{"compound": "HfPdSi", "space_group": "Pnma", "system": "neutral Hf-on-Pd antisite, 24-atom cell, from the pure elements", "method": "r2SCAN", "energy of formation [eV]": 1.98}
{"compound": "(100)-oriented YNi2SiP surface", "space_group": "#107", "system": "5.8 Å thick film", "method": "PBEsol", "γ_surf [J m-2]": 1.93}
{"compound": "TiSi3TaC5", "space_group": "#156", "system": "neutral C-site vacancy (VC) (site 1 of 5), 40-atom supercell", "method": "r²SCAN+SOC", "average DOS within approximately ±0.4 eV of the Fermi level [states/eV per atom]": 0.184}
{"compound": "Ta3NbMo2", "space_group": "P4/mmm", "system": "neutral Mo vacancy, 24-atom cell", "method": "PBEsol", "average DOS within approximately ±0.4 eV of the Fermi level [states/eV per atom]": 0.987}
{"compound": "titanium tin platinum selenide TiSn2PtSe8", "space_group": "#10", "system": "neutral Se-site vacancy (VSe) (next to 2 Sn and 1 Ti), 24-atom supercell", "method": "rVV10", "average DOS within approximately ±0.4 eV of the Fermi level [states/eV per atom]": 0.339}
{"compound": "(010)-oriented Zn3SSe2 surface", "space_group": "#9", "system": "17.6 Å thick film", "method": "HISS", "conduction band minimum below the vacuum level [eV]": 3.45}
{"compound": "(100)-oriented CuHg2BS4 surface", "space_group": "#82", "system": "5.4 Å thick film", "method": "r2SCAN", "γ_surf [J m-2]": 0.51}
{"compound": "Sn2GeSSe5", "space_group": "Cm", "method": "r²SCAN+D3(BJ)", "Hill shear modulus [GPa]": 20.61, "isotropic Young's modulus in the Voigt–Reuss–Hill (VRH) scheme [GPa]": 51.57, "ΔE_mix vs. P31m Sn3SSe5 and P31m Ge3SSe5 [meV/atom]": 12.72, "VRH Poisson's ratio": 0.251}
{"compound": "Sr2AgSn5", "space_group": "I4mm", "system": "Ga substituting for Sn (8-fold site), 1 in 20", "method": "HSE03", "average DOS within approximately ±0.4 eV of the Fermi level [states/eV per atom]": 0.367}
{"compound": "iron cobalt hafnium silicide FeCoHfSi2", "space_group": "#119", "system": "Mn-for-Co substitution (MnCo), 1 of 5 replaced", "method": "PBEsol", "average DOS within approximately ±0.4 eV of the Fermi level [states/eV per atom]": 0.607, "degree of spin polarisation around EF [%]": -7.48, "net magnetic moment of the simulation cell (spin only) [μB]": 2.407, "maximum spin magnetic moment on a single atom [μB]": 1.659}
{"compound": "HgAs2", "space_group": "P-3m1", "system": "(11-20) surface, 9.2 Å film", "method": "HSE06", "conduction band minimum below the vacuum level [eV]": 3.90}
{"compound": "YScZnIn intermetallic", "space_group": "#216", "system": "neutral Y antisite on the Zn site (YZn), 32-atom supercell", "method": "r2SCAN", "average outward movement of the atoms coordinating the defect site [Å]": 0.154, "greatest distance moved by any host atom [Å]": 0.163}
{"compound": "lanthanum yttrium tin oxide La2Y2Sn2O", "space_group": "#139", "system": "neutral Y-site vacancy (VY), 35-atom supercell", "method": "HSE06", "average DOS within approximately ±0.4 eV of the Fermi level [states/eV per atom]": 0.589}
{"compound": "(0001)-oriented CmCl3 surface", "space_group": "#176", "system": "4.1 Å thick film", "method": "HISS", "conduction band minimum below the vacuum level [eV]": 2.51}
{"compound": "SrPbCrReO6", "space_group": "#216", "method": "r2SCAN", "remark": "doubtful", "net magnetization [μB per atom]": 0.10}
{"compound": "ordered PbS0.2Te0.6Se0.2", "space_group": "#44", "method": "HSE06", "theoretical electronic band gap [eV]": 0.79}